Calculated properties

crystal & case & functional & remark & oxygen K-edge photoabsorption onset (defined by σ reaching 0.25 Mb) [eV] & O K-edge XAS intensity-weighted average energy (IWAE, 528–548 eV) [eV] & O K-edge XANES peak energy (peak 1 of 3) [eV] & energy of the 2nd of 3 maxima in the oxygen K-edge X-ray absorption spectrum [eV] & O K-edge XAS peak energy E$_{peak}$ (3rd of 3) [eV] \\
\hline
a-In$_2$O$_3$ & O atom (neighbours In at 2.04 Å (which has 4 O), In at 2.07 Å (5 O), In at 2.13 Å (5 O); 2.83 Å from the defect) at an O vacancy (charge +2; the missing O was bonded to 3 In; nearest metals In at 2.3 Å, In at 2.4 Å, In at 3.3 Å, In at 3.4 Å and In at 4.0 Å), smeared by 1 eV, energy axis anchored to the peak position measured for ZnO & r2SCAN with a full core hole & such values missed their lab check; a learned potential made the glass; includes a lasting rearrangement of the glass & 531.57 & 538.36 & 533.3 & 537.5 & 542.4 \\
reduced-density amorphous InGaZnO$_4$ (ρ = 5.24 g cm⁻³) & O atom (neighbours Zn at 1.95 Å (which has 4 O), In at 2.08 Å (5 O), In at 2.13 Å (5 O)), pristine structure from quench run 8, 1 eV line broadening, absolute energy scale set by the measured peak of ZnO & r2SCAN with a full core hole & such values missed their lab check; a learned potential made the glass & 531.39 & 538.27 & 533.7 & 536.4 & 543.8 \\